Calculated properties

Task: estimate the PBEsol result for an orthorhombic FeLa3C3(001) slab (Cmcm, no. 63) (5.4 Å film).
Answer: net spin moment 0.14 μB/atom

Task: estimate the LDA result for a neutral H interstitial in Mo3ReS4Se4 (Pmm2) (24-atom cell, from the pure elements) (remark: doubtful: it includes the strain energy of another functional's geometry).
Answer: defect formation enthalpy ΔH_f 0.99 eV

Task: estimate the r2SCAN result for a monoclinic GaZn2Rh(010) slab (P21/m, no. 11) (8.3 Å film).
Answer: surface energy 1.27 J/m²

Q: What does HSE06 give for an antipolar orthorhombic ZrO2(010) slab (5.0 Å film)?
A: The ionization energy is 8.21 eV.